Simulation summary

Calculations on an ordered Ge2.5Si1.5C(100) slab [Imm2, orthorhombic] (7.2 Å film) with DFT-PBEsol yield a surface energy of 1.02 J/m2.
Calculations on Sb2 Si1 Zr6 [P31m, trigonal] with DFT (LDA) yield a density of states within about 0.4 eV of the Fermi level of 0.651 states/eV per atom.